Tc–Ba pair (neutral atoms, isolated), lowest-energy state found, with respect to the isolated atoms | scalar-relativistic MP2 (remark: not checked against measurements) | pair potential V(r) at r = 0.35 Å 8938.8 eV | pair potential V(r) at r = 0.4 Å 6171.4 eV | pair potential V(r) at r = 0.45 Å 4454.4 eV | pair potential V(r) at r = 0.5 Å 3303.1 eV | pair potential V(r) at r = 0.7 Å 1085.5 eV | pair potential V(r) at r = 0.8 Å 658.7 eV
an isolated pair of neutral Cl and Zr atoms, lowest electronic state found, relative to the separate atoms | scalar-relativistic Hartree-Fock (remark: not checked against measurements) | pair potential V(r) at r = 1.2 Å 56.50 eV | pair potential V(r) at r = 1.3 Å 37.68 eV | pair potential V(r) at r = 1.4 Å 24.50 eV | pair potential V(r) at r = 1.5 Å 15.38 eV | pair potential V(r) at r = 1.6 Å 9.011 eV | pair potential V(r) at r = 1.8 Å 1.468 eV
Ne–Ti pair (neutral atoms, isolated), lowest-energy state found, with respect to the isolated atoms | scalar-relativistic ωB97M-V (remark: not checked against measurements) | pair potential V(r) at r = 0.4 Å 985.0 eV | pair potential V(r) at r = 0.45 Å 714.5 eV | pair potential V(r) at r = 0.5 Å 516.6 eV | pair potential V(r) at r = 0.6 Å 282.0 eV | pair potential V(r) at r = 0.7 Å 165.7 eV | pair potential V(r) at r = 0.8 Å 104.3 eV
Ge–Bi pair (neutral atoms, isolated), lowest-energy state found, with respect to the isolated atoms | scalar-relativistic MP2 (remark: not checked against measurements; lacks spin-orbit coupling, which matters here) | pair potential V(r) at r = 1.1 Å 140.9 eV | pair potential V(r) at r = 1.2 Å 89.43 eV | pair potential V(r) at r = 1.3 Å 57.26 eV | pair potential V(r) at r = 1.4 Å 36.64 eV | pair potential V(r) at r = 1.5 Å 23.13 eV | pair potential V(r) at r = 1.6 Å 14.15 eV